1. HfCoSi in Pnma: AM05 D(E) averaged from about 0.4 eV below to about 0.4 eV above EF 0.678 states/eV per atom
2. BaPd2Al3 in P6/mmm, Cu substituting for Pd, 1 in 12: vdW-DF-C09 D(E) averaged from about 0.4 eV below to about 0.4 eV above EF 0.590 states/eV per atom